DFT results

triclinic Ba2TaO5 (space group P-1, No. 2) was studied in r²SCAN, where its density equals 6.85 g/cm3, its formation energy with respect to competing phases equals 20 meV per atom and its E_coh per atom equals 6.32 eV per atom.
Within r²SCAN, YGa3N4 (space group Pca21) is found to have a density of 5.86 g/cm3, a formation energy with respect to competing phases of 56 meV per atom and an E_coh per atom of 4.90 eV per atom.
orthorhombic Ti7Si3 (space group Cmme, No. 67) was studied in r²SCAN, where its density equals 4.47 g/cm3, its formation energy with respect to competing phases equals 28 meV per atom, its E_coh per atom equals 5.29 eV per atom and its DOS(EF) equals 0.50 per eV per atom.
Experiment gives La2NiO4 (Fmmm) a density of 7.02 g/cm³ (powder, 298 K, from literature cell parameters, X-ray density). orthorhombic La2NiO4 (space group Cmce, No. 64) was studied in r2SCAN+U, where its density equals 6.96 g/cm3 and its formation energy with respect to competing phases equals 10 meV per atom.